Calculated properties

Calculations on the W/o-Hf0.5Zr0.5O2/W stack in short circuit ((001)-oriented Pca2_1 film, (110)-oriented metal) (8 cation planes thick, ordered alloy, bcc W strained to fit the film, abrupt single-domain model, polarization counted from cubic fluorite, with 1/2 O added and 1/2 H added for each outermost cation at its top interface, at the bottom electrode) with LDA on r²SCAN+rVV10 geometries (remark: the same calculation in r2SCAN+rVV10 missed its lab check; includes any change in the interface's bonding) yield a change in electron Schottky barrier height on polarization reversal (P away from minus toward the electrode) of -0.29 eV.